DFT results

titanium(IV) carbide (TiC) (Fm-3m), S_i center, another low-energy configuration, substitutional S on the C sublattice with the ejected C left off-lattice, S with 6 Ti and 3 C neighbors and 0.03 Å from the closest C site of the perfect crystal; DFT-r2SCAN; shortest S-Ti distance 2.33 Å; shortest S-C distance 2.96 Å